First-principles data

orthorhombic dysprosium orthoferrite (100) surface, 2 O termination above Dy, from the bulk band edges
functional: HSE
remark: 4f levels left out
CBM depth below vacuum: 3.24 eV

trigonal Rb₃Sb₂Br₉ (101̄0) surface (space group P3̄m1), 2 Br termination above RbSbBr, 2 Br and RbSbBr, from the bulk band edges
functional: r²SCAN+rVV10
CBM depth below vacuum: 3.53 eV

orthorhombic mercury zinc sulfide (HgZn₃S₄) (space group Pmn2₁), (100) slab, HgZnS₂ termination above S, from the bulk band edges
functional: r²SCAN
CBM depth below vacuum: 4.28 eV

Ba3Sn2 (space group P43212), (001) surface, ending in Ba over Sn, from the bulk band edges
functional: r²SCAN
CBM depth below vacuum: 1.51 eV

tetragonal calcium zinc oxide (Ca₃ZnO₄) (space group P4/mmm), (111) slab, half a layer of CaO termination above CaO and ZnO, from the bulk band edges
functional: HSE
CBM depth below vacuum: 0.90 eV

inverse trirutile Cr₂WO₆ (100) surface (space group P4₂/mnm), 3 O termination above Cr₂W, from the bulk band edges
functional: r²SCAN+U
CBM depth below vacuum: 5.73 eV

Ba2OTe (space group P4/nmm), (101) surface, ending in Te over Ba, from the bulk band edges
functional: HSE
CBM depth below vacuum: 3.01 eV

hexagonal calcium silver antimonide (CaAgSb) (space group P6₃mc), (101̄0) slab, AgSb termination above 2 Ca, from the bulk band edges
functional: r²SCAN+rVV10
CBM depth below vacuum: 3.81 eV

cubic vanadium ruthenium arsenide (VRuAs) (space group F4̄3m), (110) slab, VRuAs termination above VRuAs, from the bulk band edges
functional: r²SCAN
CBM depth below vacuum: 3.95 eV

Ca2HfS4 (space group Cmmm), (010) surface, ending in S over 2 Ca, from the bulk band edges
functional: HSE
CBM depth below vacuum: 3.11 eV

orthorhombic In₄AsP₃ (001) surface (space group Amm2), half a layer of In termination above AsP, from the bulk band edges
functional: r²SCAN+rVV10
CBM depth below vacuum: 4.05 eV

orthorhombic magnesium tantalum nitride (MgTa₂N₄) (space group Cmcm), (001) slab, half a layer of MgN termination above N, from the bulk band edges
functional: HSE
CBM depth below vacuum: 5.11 eV

trigonal rubidium hexafluorozirconate (011̄1) surface (space group P3̄m1), 2 F termination above F, from the bulk band edges
functional: HSE
CBM depth below vacuum: 1.30 eV

tetragonal Sr₂Fe₂OSe₂F₂ (103) surface (space group I4/mmm), half a layer of FeO termination above Se, from the bulk band edges
functional: HSE
CBM depth below vacuum: 2.28 eV

kusachiite (copper bismuthate), (110) slab, half a layer of Bi termination above 2 O, from the bulk band edges
functional: HSE
CBM depth below vacuum: 1.67 eV

rhombohedral Ba₂LaSbO₆ (101̄1) surface (space group R3̄), half a layer of La termination above O, from the bulk band edges
functional: HSE
CBM depth below vacuum: -2.00 eV

Ba2ZnS3 (space group Pnma), (100) surface, ending in Ba over S (out of ZnS), half a plane of Ba, S, Zn (out of ZnS) and S, from the bulk band edges
functional: r²SCAN+rVV10
CBM depth below vacuum: 0.56 eV

Sr6TiO8 (space group Fm-3m), (100) surface, ending in O over Sr4O2, from the bulk band edges
functional: HSE
CBM depth below vacuum: -0.16 eV

rhombohedral nickel rhodium fluoride (NiRhF₆) (space group R3̄), (0001) slab, Ni termination above 3 F, from the bulk band edges
functional: r²SCAN
CBM depth below vacuum: 8.31 eV

AgNiF3 (space group Cmcm), (001) surface, ending in F over Ni, from the bulk band edges
functional: HSE
CBM depth below vacuum: 4.08 eV

spinel CdRh₂O₄ (111) surface, half a layer of Rh termination above Cd, from the bulk band edges
functional: r²SCAN
CBM depth below vacuum: 2.75 eV

orthorhombic mercury(II) hydroxide fluoride (001) surface (space group P2₁2₁2₁), OHF termination above Hg, from the bulk band edges
functional: r²SCAN
CBM depth below vacuum: 4.81 eV

SrAgSF (space group P4/nmm), (102) surface, ending in AgF over S, from the bulk band edges
functional: HSE
CBM depth below vacuum: 2.76 eV

monoclinic lanthanum osmium oxide (La₃Os₂O₁₀) (space group C2/m), (001) slab, O termination above La, from the bulk band edges
functional: HSE
CBM depth below vacuum: 3.66 eV